{"formula": "Li4HF3", "sg": "Pm-3m", "case": "Cl substituting for F, 1 in 12", "xc": "LDA", "calculated largest eigenvalue gap in the neighborhood of the Fermi level [eV]": 6.121, "calculated ε(lowest unoccupied) − ε(highest occupied) [eV]": 6.121}
{"formula": "CdZn₂STe₂", "sg": "#156", "case": "(112̄0) surface plane, 4.2 Å film", "xc": "r2SCAN+SOC", "calculated E_g (direct) [eV]": 2.632}
{"formula": "Ta₂NbW₅", "sg": "#139", "case": "(100) surface plane, 9.0 Å film", "xc": "HSE12s", "work function [eV]": 4.83}
{"formula": "AlPSe₃", "sg": "#146", "case": "free-standing 2D crystal, 2 layers", "xc": "rVV10", "remark": "doubtful", "valence band maximum below the vacuum level [eV]": 4.62}
{"formula": "PtNiCu₂Al₆", "sg": "#156", "case": "silicon substituting for aluminum (site 6 of 6), 1 in 24", "xc": "GGA-PBEsol", "DOS within ~0.4 eV of E_F [states/eV per atom]": 0.208}
{"formula": "Co4PtNi2", "sg": "R3m", "xc": "GGA-PBEsol", "DOS within ~0.2 eV of E_F [states/eV per atom]": 1.163, "spin polarisation of the electronic states near the Fermi level [%]": -72.60, "maximum local spin moment [μ_B]": 1.805}
{"formula": "3R-silver indium oxide", "case": "chromium substituting for silver, 25% Cr", "xc": "r2SCAN+SOC", "M_tot per cell [μ_B]": 4.934, "maximum absolute local orbital moment [μ_B]": 0.008}
{"formula": "fergusonite yttrium orthoniobate", "case": "calcium substituting for niobium, 1 in 8", "xc": "SCAN0", "calculated largest eigenvalue gap in the neighborhood of the Fermi level [eV]": 2.400, "M_tot per cell [μ_B]": 3, "maximum local spin moment [μ_B]": 0.705, "expt.": "undoped YNbO4 (C2/c): optical gap 4.3 eV (luminescence excitation spectrum)"}
{"formula": "Rh₂Al₅", "sg": "#194", "case": "titanium substituting for rhodium (12-fold site), 1 in 8", "xc": "r²SCAN", "DOS within ~0.4 eV of E_F [states/eV per atom]": 0.310}
{"formula": "CdGaNO", "sg": "#29", "xc": "r²SCAN", "ΔH_f [eV/atom]": -0.93}
{"formula": "ordered Sr₀.₅Ca₀.₅Ag", "sg": "#123", "case": "scandium substituting for strontium, 1 in 8", "xc": "SevenNet-l3i5 (machine-learned potential)", "substitutional energy [eV]": 0.60}
{"formula": "Ta₂W₃S₅Se₅", "sg": "#8", "xc": "r2SCAN+D3(BJ)-ATM", "DOS within ~0.4 eV of E_F [states/eV per atom]": 0.223}